| Compound | Space group | Method | Electron mean free path λ at 300 K (r2SCAN) [nm] |
|---|---|---|---|
| Li3WAl4 | Im-3m | phonons alone in r²SCAN, at 300 K | 5.4 |
| Ca₂Pt₂Hg | Immm | phonons alone in r²SCAN, at 300 K | 12.1 |
| CaZnSn | P6₃mc | phonons alone in r²SCAN, at 300 K | 34.0 |
| Li2Be3Si | R-3m | phonons alone in r²SCAN, at 300 K | 19.5 |
| Pt₆ZnGa | Fm-3m | phonons alone in r²SCAN, at 300 K | 3.4 |
| RuPtP | F-43m | phonons alone in r²SCAN, at 300 K | 20.0 |
| BaSnH | Cmcm | phonons alone in r²SCAN, at 300 K | 5.1 |
| Mg₂Pd₅Zn₃ | Pmmm | phonons alone in r²SCAN, at 300 K | 31.1 |
| SrRhAs | P2₁3 | phonons alone in r²SCAN, at 300 K | 8.2 |
| RbIrSn₂ | Cmcm | phonons alone in r²SCAN, at 300 K | 4.1 |
| LaIrP | I4₁md | phonons alone in r²SCAN, at 300 K | 2.1 |
| YCu2Be2Al | Cmmm | phonons alone in r²SCAN, at 300 K | 8.3 |
| zirconium monoarsenide (ZrAs) | Fm-3m | phonons alone in r²SCAN, at 300 K | 2.7 |
| CaYSe₂ | P4/mmm | phonons alone in r²SCAN, at 300 K | 8.2 |
| LiScSn₂ | P4/mmm | phonons alone in r²SCAN, at 300 K | 7.2 |
| HfAs | P6₃/mmc | phonons alone in r²SCAN, at 300 K | 5.4 |
| Ti2SbS | P63/mmc | phonons alone in r²SCAN, at 300 K | 5.2 |
| Sc₂TlC | R-3m | phonons alone in r²SCAN, at 300 K | 18.9 |
| heazlewoodite-type trinickel diselenide | - | phonons alone in r²SCAN, at 300 K | 11.8 |
| LiPd | P-6m2 | phonons alone in r²SCAN, at 300 K | 41.7 |
| TiTcSi₄ | P4/mmm | phonons alone in r²SCAN, at 300 K | 9.6 |
| K₂Cd₂SnAs | P4mm | phonons alone in r²SCAN, at 300 K | 13.5 |
| BaPd₂Cd₂ | I4/mmm | phonons alone in r²SCAN, at 300 K | 17.0 |
| AuCd₃ | Pm-3m | phonons alone in r²SCAN, at 300 K | 13.5 |